Q: What does r2SCAN ΔSCF on r2SCAN+rVV10 geometries give for a surface O atom (bonded to 3 Hf, and to Ru of the adsorbate; 1.4 Å below the adsorbate-free surface's top heavy atom; one of 2 alike) beside the adsorbed product of the step O-H* + Ru(EtCp)2 → O-Ru(EtCp)* + EtCpH on ($\bar{1}$11)-oriented monoclinic HfO$_2$ after surface hydroxylation (2.3 × 10¹⁴ terminal and 2.3 × 10¹⁴ bridging OH groups/cm²) (adsorbate coverage of 0.76 per nm²) (remark: its lab check passed, but had no case like this; the product may have lower forms)?
A: The core-level O 1s binding energy (from the vacuum level of the adsorbate-free surface, calibrated to one measured line) is 535.11 eV, the core-level O 1s binding-energy shift (relative to the substrate's own line) is -0.10 eV, the initial-state part of the O 1s shift (relative to the substrate's own line) is 0.12 eV and the final-state (screening) part of the O 1s shift (relative to the substrate's own line) is -0.22 eV.

Task: estimate the r2SCAN ΔSCF on r2SCAN+rVV10 geometries result for an O atom (in C7H5O2Ru; bonded to C, and to Ru of the surface; one of 2 alike) of reacted RuCpEt(CO)2 (split into C7H5O2Ru (on Ru) and C2H5 (on Ru)) on (2×2)-O_hcp/Ru(0001) at θ_O = 0.25 (adsorbate coverage of 0.99 per nm²) (remark: its lab check passed, but had no case like this; other products may be lower).
Answer: core-level O 1s binding energy (from the Fermi level, calibrated to one measured line) 531.13 eV

Q: What does HSE06 ΔSCF on r2SCAN+rVV10 geometries give for a surface O atom (bonded to Si, and to Si of the adsorbate; 0.1 Å above the adsorbate-free surface's top heavy atom) beside the adsorbed product of the step O-SiH2(NEt2)* + NH3 → O-SiH2(NH2)* + HNEt2 (earlier: SiH2(NEt2)2 binds at O-H and loses NEt2 as HNEt2) on α-cristobalite SiO$_2$(101) slab with single (Q3) silanols at a coverage of 4.9 nm⁻² (adsorbate coverage of 0.61 per nm²) (remark: its lab check passed, but had no case like this; the product may have lower forms)?
A: The core-level O 1s binding energy (from the vacuum level of the adsorbate-free surface, calibrated to one measured line) is 537.96 eV and the core-level O 1s binding-energy shift (relative to the substrate's own line) is 0.01 eV.

Q: What does HSE06 ΔSCF on r2SCAN+rVV10 geometries give for a surface O atom (bonded to Al, and to Si of the adsorbate; accepting an H bond from O; level with the adsorbate-free surface's top heavy atom) beside the adsorbed product of the step O-H* + SiMe3(NMe2) → O-SiMe3* + HNMe2 on (1$\bar{1}$02) face of alpha-phase Al$_2$O$_3$, hydroxylated to 4.1 terminally bound and 4.1 bridge-bonded OH per nm² (adsorbate coverage of 0.82 per nm²) (remark: its lab check passed, but had no case like this; the product may have lower forms)?
A: The core-level O 1s binding energy (from the vacuum level of the adsorbate-free surface, calibrated to one measured line) is 535.21 eV and the core-level O 1s binding-energy shift (relative to the substrate's own line) is -0.55 eV.

Q: What does PBEsol ΔSCF on r2SCAN+rVV10 geometries give for an O atom (bonded to Ru, and to Ir of the surface; one of 3 alike) of intact adsorbed RuO4 on pristine Ir(111) (adsorbate coverage of 0.98 per nm²) (remark: its lab check passed, but had no case like this; at best metastable, as a reacted form is lower)?
A: The core-level O 1s binding energy (from the Fermi level, calibrated to one measured line) is 529.42 eV.

Q: What does r2SCAN ΔSCF on r2SCAN+rVV10 geometries give for a surface O atom (bonded to 2 H and In; donating an H bond to Cl, donating an H bond to O; 0.3 Å above the adsorbate-free surface's top heavy atom) beside intact adsorbed HfCl4 on a-InGaZnO$_4$ with OH coverage of 6.9 nm⁻² (adsorbate coverage of 0.86 per nm²) (remark: its lab check passed, but had no case like this; one small patch, and a learned potential made the glass; the surface is metastable, as it has a lower form; a bond of the surface opens)?
A: The core-level O 1s binding energy (from the vacuum level of the adsorbate-free surface, calibrated to one measured line) is 537.77 eV, the core-level O 1s binding-energy shift (relative to the substrate's own line) is 3.22 eV, the initial-state part of the O 1s shift (relative to the substrate's own line) is 1.48 eV and the final-state (screening) part of the O 1s shift (relative to the substrate's own line) is 1.74 eV.

Task: estimate the RPBE ΔSCF on r2SCAN+rVV10 geometries result for an O atom (bonded to H and C, and to Ni of the surface) of intact adsorbed acetic acid on bare NiSi (010) substrate (Pnma axes, b < a, c) (adsorbate coverage of 0.89 per nm²) (remark: its lab check passed, but had no case like this; the thin slab distorts; the surface is metastable, as it has a lower form; at best metastable, as a reacted form is lower).
Answer: core-level O 1s binding energy (from the Fermi level, calibrated to one measured line) 532.68 eV

Q: What does PBEsol ΔSCF on r2SCAN+rVV10 geometries give for an O atom (bonded to H and C, and to Ta of the surface) of intact adsorbed iPrOH on clean cubic TaN(100) in a distorted geometry (adsorbate coverage of 0.65 per nm²) (remark: its lab check passed, but had no case like this; the thin slab distorts; the surface is metastable, as it has a lower form; the slab is probably too thin, so it may be 0.4 eV off)?
A: The core-level O 1s binding energy (from the Fermi level, calibrated to one measured line) is 534.29 eV.

Task: estimate the PBEsol ΔSCF on r2SCAN+rVV10 geometries result for a surface O atom (bonded to O and 3 Zr; 2.5 Å below the adsorbate-free surface's top heavy atom; O-O 1.48 Å, O-Zr 2.21 to 2.28 Å) beside reacted F2 (split into 2 × F (on Zr)) on clean ($\bar{1}$11) face of ZrO$_2$ in the monoclinic phase (adsorbate coverage of 0.75 per nm²) (remark: its lab check passed, but had no case like this; other products may be lower; less sure, as electrons probably drifted into a level that the hole pulls down).
Answer: core-level O 1s binding energy (from the vacuum level of the adsorbate-free surface, calibrated to one measured line) 537.81 eV and core-level O 1s binding-energy shift (relative to the substrate's own line) 2.47 eV